formula  space group  case  theory  remark  result
AlSiCN (11-20) surface  P3m1  film thickness 9.3 Å  HSE06  -  average nearest-neighbor distance ⟨dNN⟩ 1.796 angstrom; film thickness t from the outermost nuclear positions 7.767 angstrom; shortest nearest-neighbor distance 1.671 angstrom
NbMo4  Fmmm  (010) surface, 9.0 Å film  HSE06  -  calculated electronic band gap 0.00 eV
MnFe2Ni3 (010) surface  Amm2  film thickness 6.9 Å  PBEsol  -  average nearest-neighbor distance ⟨dNN⟩ 2.409 angstrom; film thickness t from the outermost nuclear positions 5.488 angstrom; shortest nearest-neighbor distance 2.367 angstrom
BaNi3 (11-20) surface  R-3m  film thickness 12.2 Å  PBEsol  -  density of states within about 0.2 eV of the Fermi energy 1.218 states/eV per atom
Ca2Y2Au3  R-3m  -  r2SCAN  -  unit-cell parameter a 5.062 angstrom; lattice parameter c 24.81 angstrom; ρ 7.680 g/cc; average nearest-neighbor distance ⟨dNN⟩ 2.978 angstrom; shortest nearest-neighbor distance 2.906 angstrom
Ti3Se (010) surface  Cmcm  film thickness 9.4 Å  PBEsol  -  surface energy 2.17 J m⁻²
Ni3CuSn3 (010) surface  Cm  film thickness 4.0 Å  LDA  doubtful: it includes the strain energy of another functional's geometry  surface energy 1.28 J m⁻²
HfNbAg  P4/nmm  (100) surface, 8.5 Å film  r2SCAN  -  average nearest-neighbor distance ⟨dNN⟩ 2.807 angstrom; film thickness t from the outermost nuclear positions 6.970 angstrom; shortest nearest-neighbor distance 2.693 angstrom
Nb3Te4  P63/m  S dopant on a Te site (6-fold site), 1 of 16 replaced  r2SCAN+D3(BJ)  -  density of states within about 0.4 eV of the Fermi energy 0.388 states/eV per atom
Sc5Ge2Te2  Cmce  Sn dopant on a Ge site, 1 of 8 replaced  LDA  -  density of states within about 0.4 eV of the Fermi energy 0.834 states/eV per atom
Co3Pd2Ni3  P3m1  Fe dopant on a Ni site (site 2 of 3), 8.33% Fe substitution  LDA  -  density of states within about 0.4 eV of the Fermi energy 1.162 states/eV per atom; spin polarisation of the electronic states near the Fermi level -63.64 %; total magnetization of the cell 32.76 μ_B; highest spin moment of any atom 2.809 μ_B
HfZr2STe5  Cm  2D slab, 1-layer  r2SCAN+D3(BJ)  -  density of states within about 0.2 eV of the Fermi energy 0.197 states/eV per atom
CsSnSb (110) surface  C2/m  film thickness 8.4 Å  HSE06  -  calculated electronic band gap 0.77 eV
VMo2B2 (101) surface  P4/mbm  film thickness 5.5 Å  r2SCAN  -  WF 3.97 eV
Nb3Mo3AgAl  R3  neutral Nb on the Ag site, supercell of 32 atoms  r2SCAN  -  mean radial displacement of the defect's first coordination shell (positive outward) -0.004 angstrom; displacement d_max of the most displaced host atom 0.060 angstrom
RuZn2Si  P63/mmc  -  r2SCAN  -  E_form -0.26 eV per atom
Ga3P2As  Pmn21  neutral Ga vacancy (next to 1 As and 3 P), 24-atom cell, from the pure elements  PBEsol  -  formation enthalpy 3.87 eV
Y3GaS6  Cmc21  Sn dopant on a Ga site, 1 of 4 replaced  r2SCAN+D3(BJ)-ATM  -  ΔE_sub 1.93 eV
In2NbPO8  Amm2  -  HSE06  -  unit-cell parameter a 6.773 angstrom; unit cell dimension b 5.717 angstrom; lattice parameter c 8.368 angstrom; ρ 4.935 g/cc; average nearest-neighbor distance ⟨dNN⟩ 1.743 angstrom; average distance d_avg from P to the 4 nearest atoms 1.547 angstrom
La2PtSi2  C2/m  -  PBEsol  -  density of states within about 0.4 eV of the Fermi energy 0.636 states/eV per atom
AlP3 (11-20) surface  R-3m  film thickness 10.6 Å  HSE12  -  calculated minimum direct energy gap 0.777 eV
SrMg3SnN4  Cm  neutral Mg vacancy (site 3 of 3), supercell of 27 atoms  mBJ  -  total magnetization of the cell 2 μ_B; highest spin moment of any atom 0.559 μ_B
La4Pt3Au  Pmm2  neutral Au on the Pt site (site 3 of 3), 32-site supercell, all Δμ = 0 relative to the elemental phases  r2SCAN  -  formation enthalpy 0.65 eV
Co5NiAl6  P2/m  -  r2SCAN  -  density of states within about 0.4 eV of the Fermi energy 0.511 states/eV per atom